DFT results

barium calcium silver phosphide BaCaAg2P2 [P-3m1] by DFT (r2SCAN) => 5p orbital population per Ba atom (occupied states) 6.0, occupied Ba 5p band centre relative to the VBM -14.05 eV, 4d orbital population per Ag atom (occupied states) 9.8, occupied Ag 4d band centre relative to the VBM -5.52 eV, 3p orbital population per P atom (occupied states) 4.7, occupied P 3p band centre relative to the VBM -2.84 eV
Y-Mg-Rh-Pd compound YMgRhPd [F-43m] by DFT (r2SCAN) => Re ε_r at 633 nm wavelength -8.8, ε″(633 nm) 12